Crystal  Symmetry  Case  Theory  Remark  Result
MgAuGaSe3  Cm  -  HISS  -  calculated minimum vertical band gap 1.105 eV
Na3HgF6  R3  at 16 GPa  r²SCAN  doubtful: the average over energy may be far from the value at the Fermi level itself, and can even change the other way  DOS within ~0.2 eV of E<sub>F</sub> 0.904 states/eV per atom
tetragonal ordered Ba<sub>0.5</sub>Sr<sub>0.5</sub>F<sub>2</sub>  P4/nmm, No. 129  superlattice with 2/2 periodicity  PBEsol  -  bulk modulus B 67 GPa
rhombohedral RbCrS<sub>2</sub>  R3m, No. 160  -  MS-PBEl  -  electron band mass 0.62 mₑ